First-principles data

Br5 Cl1 N2 Y4 (Cm, No. 8) was studied in DFT (r2SCAN), where its average bond length from Cl to its 3 closest atoms equals 2.771 angstrom and its average bond length from Br to its 3 closest atoms equals 2.948 angstrom.